Within rev-vdW-DF2, the reaction Ti(cyclo[CCHCHCHCH])(Cp)* → Ti(Cp)* + cyclo[CCHCHCHCH]* on N/Ti-terminated TiN(100) is found to have a Ti–C distance in the transition state, breaking bond of 3.50 Å, an absolute value of the transition-state imaginary frequency, frozen slab of 98 1/cm, a Q<sub>ads</sub>^TS (Bader, net) of -0.52 e and a ZPE correction to the forward barrier of -0.11 eV.
Within rev-vdW-DF2, the reaction Ti(cyclo[CCHCHCHCH])(CH3)2(Cp)* → Ti(CH3)2(Cp)* + cyclo[CCHCHCHCH]* on Si-terminated TiSi(210) (axes b < c < a) is found to have a Ti–C distance in the transition state, breaking bond of 3.17 Å, an absolute value of the transition-state imaginary frequency, frozen slab of 71 1/cm, a Q<sub>ads</sub>^TS (Bader, net) of -1.32 e and a ZPE correction to the forward barrier of 0.01 eV.